crystal; symmetry; theory; formation energy [eV per atom]; measured
Sc3Zr2In3; P6_3/mcm; r²SCAN; -0.39; -
Ca3C2O5(SO4)2; P2; r²SCAN; -2.20; -
Be2PN3; C222_1; r²SCAN; -1.16; -
Mg3V5O8; C222; r²SCAN+U; -2.46; -
TiO2; P4_2/nmc; r²SCAN; -3.21; TiO2 (rutile, P42/mnm): formation enthalpy -944 kJ/mol, or -3.261 eV/atom (298 K)
Cs2AgAuCl6; C2/c; r²SCAN+rVV10; -1.29; -
LuBe2F7; C2/m; r²SCAN; -3.78; -
TlInSi2Se6; P1; r²SCAN+rVV10; -0.59; -
LaTh2FeSb6; C2; r²SCAN; -0.82; -
half-Heusler TaIrSn; -; PBE0; -0.76; -
wurtzite-derived Zn2SbN3; Cmc21; PBE; 0.18; -
Ra2FePdO6; P2/c; r²SCAN+U; -1.88; -
OsZn; R-3m; r²SCAN; 0.07; -
VCoAs; Pnma; LDA; -0.52; -
KTaSe3; P63mc; r²SCAN; -1.09; -
K2Na2PdSe4; Cmmm; r²SCAN+rVV10; -0.97; -